First-principles data

HfRuRhGa (space group F-43m), +1.5% isotropic strain within the (001) plane by HSE06 => volume per atom 15.4 A^3/atom
Cu2InGaS4 (space group I-4), +1.8% shear deformation between [001] and [110] by HISS (remark: without LO-TO splitting) => highest optical phonon frequency at Γ 364 cm-1